First-principles data

- La2Ir4CuAs3 in P-4m2, No. 115, neutral As antisite on the Ir site (As_{Ir}) (site 2 of 3), simulation box of 40 atoms: DFT (PBEsol) density of states within about 0.4 eV of the Fermi level 0.442 states/eV per atom